First-principles data

| compound | system | theory | remark | barrier to hop into a neighbouring Ta vacancy [eV] |
|---|---|---|---|---|
| substitutional vanadium on an tantalum site in a-TaC | averaged over sites | DFT (r2SCAN) | not checked against measurements; a learned potential made the glass; sites were chosen for an easy hop of the host's atom | 0.94 |